compound & system & theory & remark & result \\
\hline
selenium interstitial embedded in the layer of an unsupported 2H-MoSe$_{2}$ monolayer & - & rev-vdW-DF2 & the same atoms are lower as another defect; not checked against measurements & formation energy when neutral (from solid Se) 5.29 eV; formation energy when neutral (Mo-rich) 6.21 eV; formation energy when neutral (Se-rich) 5.29 eV \\
gas-phase oxidative addition Pt(CH3)2(cod) + SiH2Cl2 → PtH(SiHCl2)(CH3)2(cod) & cod: 1,5-cyclooctadiene & ωB97X-D3(BJ) & - & reaction entropy at 298 K and 1 bar -183.9 J/(mol K); zero-point contribution to the reaction enthalpy 10.3 kJ/mol \\
gas-phase ion-pair formation e⁻ + EtCOMe → CH3CH2CO⁺ + CH3⁻ + e⁻ & parent molecule: 2-butanone & r2SCAN-D4//ωB97X-D3(BJ) & not checked against measurements & thermochemical threshold energy at 0 K 10.29 eV \\
amorphous phase of InGaZnO$_{4}$ (3 K/ps quench) & O atom (bonded to 2 In and 1 Zn; 3.06 Å from the defect) at interstitial H (charge -1; as H on metal; nearest metals Zn at 1.8 Å, In at 2.0 Å, In at 2.4 Å, Ga at 2.7 Å and Ga at 2.7 Å) & r2SCAN & such values missed their lab check; a learned potential made the glass; usually not the lowest form at this charge & quadrupole coupling C_Q of ¹⁷O 5.61 MHz; field-gradient asymmetry η 0.43 \\
freestanding (001)-oriented monoclinic HfO$_{2}$ (P21/c) thin film with a thickness of 6 cation layers & 2×1 cell, bare, doped with 1 Al for Hf and 1 interstitial H per 53 Å² cell, dopants in the middle layers & r2SCAN+rVV10 & not checked against measurements; the k-mesh can miss a band edge & ionisation energy (face with the higher vacuum level) 7.41 eV; ionisation energy (face with the lower vacuum level) 7.36 eV; electron affinity (face with the higher vacuum level) 3.22 eV; electron affinity (face with the lower vacuum level) 3.17 eV; computed band gap (counting any surface states) 4.19 eV \\
anosovite-type tantalum(V) nitride & Ti$_{\mathrm{i}}$ defect & G₀W₀@r2SCAN + r2SCAN relaxation energies & a lower state may be missing; less sure for a partly filled d or f shell; a charge may not be stable; not converged with the cell's size; not checked against measurements & transition level above valence band (+4/+3) 1.39 eV; transition level above valence band (+1/0) 2.06 eV \\
Ru(cymene)(chd) adsorbed on Ru(0001) precovered with 3.8 NH per nm² & 1.59 nm² cell, chd: 1,3-cyclohexadiene, cymene: p-cymene & optB88-vdW//rev-vdW-DF2 & the same calculation in rev-vdW-DF2 missed its lab check on clean surfaces; it binds differently on the clean surface & change in adsorption energy from the clean surface (positive if weaker) 0.42 eV \\
SiF$_{3}$N(CH$_{3}$)$_{2}$(ads) → SiF$_{2}$N(CH$_{3}$)$_{2}$(ads) + F(ads) on Si-terminated NbSi$_{2}$(10$\bar{1}$2) & - & rev-vdW-DF2 & this method missed its lab check; the saddle has no imaginary mode on a rigid slab; the surface itself rearranges; DFT didn't follow the whole path & activation barrier from the adsorbed reactant 0.57 eV; energy of the transition state relative to the gas-phase reactant 0.00 eV \\